Simulation summary

## amorphous InGaZnO4, O atom (bonded to 3 In and 1 Ga; 3.75 Å from the defect) at interstitial H (charge -1; as a hydroxyl; nearest metals Zn at 2.4 Å, Ga at 2.4 Å, Zn at 2.7 Å, In at 3.1 Å and In at 3.3 Å)
DFT (r2SCAN) results
remark: not checked against measurements; a learned potential made the glass; metals trap two of the electrons, and in HSE06 such forms are almost never as stable as charge +1; includes a lasting rearrangement of the glass; without the cell's charged background, about 0.2 eV higher per unit of positive charge; with the core hole its sign may differ
initial-state chemical shift of the O 1s binding energy from its mean in the defect-free film: -0.30 eV
O 1s binding energy shift in the initial-state approximation, relative to the same atom without the defect: 0.26 eV